fcc Rh Σ3(111)[1-10] symmetric tilt GB (coherent twin) with Zn solute, sitting substitutionally on Rh positions, solute excess counted as 5.33 solute atoms per nm² by DFT-r2SCAN => shortest zinc-rhodium distance 2.68 Å, Q_Bader of solute Zn 0.49 e, grain boundary expansion relative to the clean boundary, measured along the boundary normal -0.01 Å